First-principles data

Compound  Space group  System  Theory  Remark  Computed band gap Eg [eV]  expt.
ZrPtSSe3  Cm  sheet, 2 layers  LDA  -  0.28  -
WPt2  Cmcm  (001) surface, 4.5 Å film  HSE  -  0.00  -
(101)-oriented ordered SrMg0.8Zn0.2 surface  P4/mmm  15.9 Å thick layer  HSE  -  0.00  -
(110)-oriented Co3Ni2Si5 surface  P4/mmm  3.9 Å thick layer  HISS  -  0.00  -
cubic tin telluride  -  -  r²SCAN  doubtful: the gap is so narrow that the bands may be crossed or inverted  0.07  band gap 0.3 eV (0 K)
CrAl2  -  (001) slab, ca. 12 Å thick, outermost aluminum exchanged for indium  HSE  -  0.00  -
Rh6NiAl5  Cmmm  (010) surface, 6.3 Å film  PBEsol+SOC  -  0.00  -
TaMn2Co3  Cmmm  -  WC  -  0.00  -
(010)-oriented Co3PdNi6 surface  P21/m  5.2 Å thick layer  r²SCAN  -  0.00  -
(010)-oriented Zr2ZnAl surface  Amm2  10.1 Å thick layer  LDA  -  0.00  -
ZrPdHg2  P4/mmm  -  rSCAN  -  0.00  -
LaScAgGa  -  (110) slab, thickness ≈ 13 Å  HSE  -  0.00  -